First-principles data

Compound; System; Functional; Remark; Smallest separation between an Mo atom of the molecule and an H atom of an inhibitor [angstrom]; Mo height of the precursor above the pristine layer's top heavy atom [angstrom]; Q_Bader(adsorbate) [e]
clean molybdenum (110) surface; "MoO2Cl2 adsorbed on a full inhibitor layer of pivalic acid (bound by tBuCOOH → C5H9O* + O* + ½ H2; 2.6 per nm²), 1.54 nm² cell"; r2SCAN+rVV10; it binds more strongly between the inhibitors; 2.97; 1.9; -0.23